H interstitial in amorphous In-Zn-O (In:Zn = 5:1), 174-atom supercell, sample 1, EF at the CBM, referenced to ½H2 by HISS (remark: a learned potential made the glass; not checked against measurements) -> formation energy of the most favorable site in the +1 charge state -1.11 eV, formation energy of the charge -1 defect at its most stable site, with only hydrides counted in the -1 state 0.49 eV
an O vacancy in amorphous In-Ga-Zn oxide (In:Ga:Zn = 1:3:6), 154-atom sample no. 6, Fermi level at the conduction band minimum, against ½O2 by DFT-r2SCAN (remark: a learned potential made the glass; not checked against measurements) -> formation energy of the most favorable site in the +2 charge state 2.03 eV, formation energy of the most favorable site in the 0 charge state 2.59 eV
interstitial H in a non-crystalline In-Ga-Zn mixed oxide (In:Ga:Zn = 2:1:1 by moles of metal), 171-atom supercell, sample 8, EF at the CBM, referenced to ½H2 by HSE06 (relaxed in HSE06) (remark: a learned potential made the glass; not checked against measurements; includes a lasting rearrangement of the glass) -> E_form at the most stable site (OH beside 2 trapped e⁻, q = -1) -0.17 eV
interstitial H in amorphous InGaZnO4 of low density (5.24 g/cm³), 168-atom sample no. 6, Fermi level at the conduction band minimum, against ½H2 by DD-PBE0 (remark: a learned potential made the glass; not checked against measurements; includes a lasting rearrangement of the glass) -> E_form at the most stable site (OH beside 2 trapped e⁻, q = -1) -0.68 eV
oxygen vacancy in amorphous Ga–Zn–O (Ga:Zn = 5:1), 174-atom supercell, sample 3, EF at the CBM, referenced to ½O2 by DFT-r2SCAN (remark: a learned potential made the glass; not checked against measurements) -> formation energy of the most favorable site in the 0 charge state 2.76 eV
oxygen vacancy in amorphous In–Zn–O (In:Zn = 1:3), 153-atom supercell, sample 5, EF at the CBM, referenced to ½O2 by DFT-r2SCAN (remark: a learned potential made the glass; not checked against measurements) -> formation energy of the most favorable site in the +2 charge state 1.77 eV, formation energy of the most favorable site in the 0 charge state 2.37 eV
interstitial H in a non-crystalline In-Ga-Zn mixed oxide (In:Ga:Zn = 3:1:1 by moles of metal), average over samples, Fermi energy at the conduction band bottom, with respect to ½H2 by DFT-r2SCAN (remark: a learned potential made the glass; not checked against measurements) -> formation energy of the most favorable site in the +1 charge state -1.48 eV, formation energy of the charge -1 defect at its most stable site, with only hydrides counted in the -1 state 1.12 eV
O vacancy in amorphous In–Ga–Zn–O with a cation ratio In:Ga:Zn of 5:1:6, 162-atom supercell, sample 3, EF at the CBM, referenced to ½O2 by DFT-HSE06 (remark: a learned potential made the glass; not checked against measurements) -> formation energy of the most favorable site in the +2 charge state 1.46 eV, formation energy of the most favorable site in the 0 charge state 2.37 eV
oxygen vacancy in amorphous In–Zn–O (In:Zn = 1:5), 150-atom supercell, sample 1, EF at the CBM, referenced to ½O2 by DFT-r2SCAN (remark: a learned potential made the glass; not checked against measurements; corrected for the glass's own relaxation) -> formation energy of the most favorable site in the +2 charge state 1.66 eV
oxygen vacancy in amorphous Ga–Zn–O (Ga:Zn = 2:1), 168-atom supercell, sample 6, EF at the CBM, referenced to ½O2 by DD-PBE0 (remark: a learned potential made the glass; not checked against measurements) -> formation energy of the most favorable site in the +2 charge state 5.06 eV
H interstitial in amorphous In-Zn-O (In:Zn = 1:1), 162-atom supercell, sample 6, EF at the CBM, referenced to ½H2 by DD-PBE0 (remark: a learned potential made the glass; not checked against measurements) -> formation energy of the most favorable site in the +1 charge state -0.92 eV, formation energy of the charge -1 defect at its most stable site, with only hydrides counted in the -1 state 0.24 eV, E_form at the most stable site (OH beside 2 trapped e⁻, q = -1) -0.22 eV
O vacancy in amorphous In–Ga–Zn–O with a cation ratio In:Ga:Zn of 1:4:1, 174-atom supercell, sample 1, EF at the CBM, referenced to ½O2 by HSE06 (relaxed in HSE06) (remark: a learned potential made the glass; not checked against measurements; corrected for the glass's own relaxation) -> formation energy of the most favorable site in the 0 charge state 2.78 eV
O vacancy in amorphous In–Ga–Zn–O with a cation ratio In:Ga:Zn of 2:3:1, 174-atom supercell, sample 8, EF at the CBM, referenced to ½O2 by HISS (remark: a learned potential made the glass; not checked against measurements) -> formation energy of the most favorable site in the 0 charge state 2.63 eV
an O vacancy in amorphous In-Ga-Zn oxide (In:Ga:Zn = 10:1:1), mean over samples, Fermi level at the conduction band minimum, against ½O2 by DD-PBE0 (remark: a learned potential made the glass; not checked against measurements) -> formation energy of the most favorable site in the +2 charge state 1.72 eV, formation energy of the most favorable site in the 0 charge state 2.24 eV
H interstitial defect in amorphous Ga2O3, average over samples, Fermi energy at the conduction band bottom, with respect to ½H2 by DFT-r2SCAN (remark: a learned potential made the glass; not checked against measurements) -> formation energy of the most favorable site in the +1 charge state -0.41 eV, formation energy of the charge -1 defect at its most stable site, with only hydrides counted in the -1 state 0.33 eV
oxygen vacancy in amorphous Ga–Zn–O (Ga:Zn = 1:5), 150-atom supercell, sample 3, EF at the CBM, referenced to ½O2 by HISS (remark: a learned potential made the glass; not checked against measurements) -> formation energy of the most favorable site in the +2 charge state 4.19 eV, formation energy of the most favorable site in the 0 charge state 2.83 eV